decomposition of surface-bound CH3CH2OH to surface-bound CH2CH2OH and H on Rh(111) with 3.0 coadsorbed PF3 per nm², lateral cell area: 1.01 nm²; optB88-vdW//rev-vdW-DF2 (remark: the same calculation in rev-vdW-DF2 missed its lab check on clean surfaces' barriers; any barrier to entering the layer is left out); TS energy vs. gas-phase reactant: -0.24 eV